Computed values

| formula | symmetry | theory | shear elastic modulus [GPa] | E-modulus [GPa] |
|---|---|---|---|---|
| TlBiTeSe | R-3m | r2SCAN+rVV10 | 21 | 54 |
| Ta<sub>2</sub>Fe<sub>4</sub>AlSi | P4/mmm, #123 | DFT (r2SCAN) | 118 | 290 |
| MgSn<sub>18</sub>S<sub>41</sub> | P1, #1 | r2SCAN+rVV10 | 13 | 32 |
| Y<sub>6</sub>Co<sub>3</sub>Ni | Pmn2<sub>1</sub>, #31 | DFT (r2SCAN) | 19 | 51 |
| MnIn<sub>2</sub>AlO<sub>6</sub> | P-6m2, #187 | DFT (r2SCAN) | 82 | 217 |
| Ba3SrSc2Os2O12 | Pn-3m | DFT (r2SCAN) | 98 | 246 |
| Cu2NiSiS4 | Fmm2 | DFT (r2SCAN) | 37 | 97 |
| Fe<sub>7</sub>Si<sub>3</sub>O<sub>10</sub>(OH)<sub>8</sub> | P1, #1 | r2SCAN+U+rVV10 | 30 | 80 |
| Ge<sub>3</sub>MoO<sub>9</sub> | P1, #1 | DFT (r2SCAN) | 49 | 121 |
| Nb<sub>8</sub>V<sub>3</sub>N<sub>12</sub> | P-31m, #162 | DFT (r2SCAN) | 184 | 457 |
| NbV<sub>2</sub>C<sub>2</sub> | R-3m, #166 | DFT (r2SCAN) | 132 | 335 |
| HfFeRh<sub>2</sub> | I4/mmm, #139 | DFT (r2SCAN) | 45 | 126 |